Calculated properties

Task: estimate the GGA-PBEsol result for Li incorporated on the Ga sublattice (LiGa) in β-Ga<sub>2</sub>O<sub>3</sub> (tetrahedral Ga site, charge -2).
Answer: on-site force constant of Li (softest direction) 5.0 eV/Å², on-site force constant of Li (intermediate direction) 5.7 eV/Å² and on-site force constant of Li (stiffest direction) 7.5 eV/Å²

Q: What does HSE give for a Li interstitial (Li<sub>i</sub>) in c-BN (charge +1)?
A: The on-site force constant of Li (in any direction) is 29.3 eV/Å².

Q: What does r²SCAN give for Li incorporated on the Zn sublattice (LiZn) in zincite (ZnO) (charge -1)?
A: The on-site force constant of Li (softest direction) is 4.7 eV/Å², the on-site force constant of Li (intermediate direction) is 5.0 eV/Å² and the on-site force constant of Li (stiffest direction) is 5.0 eV/Å².

Q: What does GGA-PBEsol give for Li incorporated on the Al sublattice (LiAl) in zinc-blende AlAs in #216 (charge -2)?
A: The on-site force constant of Li (in any direction) is 4.2 eV/Å².

Task: estimate the r²SCAN result for a Li interstitial (Li<sub>i</sub>) in diamond cubic Si in #227 (charge +1).
Answer: on-site force constant of Li (in any direction) 4.2 eV/Å²

Task: estimate the GGA-PBEsol result for a Li interstitial (Li<sub>i</sub>) in 4H-SiC (4H polytype, charge +1).
Answer: on-site force constant of Li (softest direction) 14.1 eV/Å², on-site force constant of Li (intermediate direction) 14.1 eV/Å² and on-site force constant of Li (stiffest direction) 14.2 eV/Å²

Task: estimate the HSE result for a Li interstitial (Li<sub>i</sub>) in ZB GaAs (charge +1).
Answer: on-site force constant of Li (in any direction) 3.3 eV/Å²

Q: What does r²SCAN give for Li on In's site in zinc-blende InAs in F-43m (charge -2) (remark: the host's gap nearly or wholly closes in this functional)?
A: The on-site force constant of Li (in any direction) is 3.5 eV/Å².

Q: What does r²SCAN give for interstitial Li in bixbyite In2O3 in Ia-3 (charge +1)?
A: The on-site force constant of Li (softest direction) is 4.0 eV/Å², the on-site force constant of Li (intermediate direction) is 8.1 eV/Å² and the on-site force constant of Li (stiffest direction) is 10.1 eV/Å².

Task: estimate the GGA-PBEsol result for a Li interstitial (Li<sub>i</sub>) in Ge-I (charge +1) (remark: the host's gap nearly or wholly closes in this functional).
Answer: on-site force constant of Li (in any direction) 2.7 eV/Å²

Q: What does r²SCAN give for Li on Hf's site in monoclinic HfO2 in P21/c (charge -3) (remark: rough, as an atom is too loosely held to be harmonic)?
A: The on-site force constant of Li (softest direction) is 1.8 eV/Å², the on-site force constant of Li (intermediate direction) is 2.6 eV/Å² and the on-site force constant of Li (stiffest direction) is 4.2 eV/Å².